- S2 Te1 Ti1 in Pmn2<sub>1</sub>: DFT-LDA (remark: doubtful: it includes the strain energy of another functional's geometry) formation energy referenced to the P21/m phases of TiS<sub>3</sub> and TiTe<sub>3</sub> -13.88 meV/atom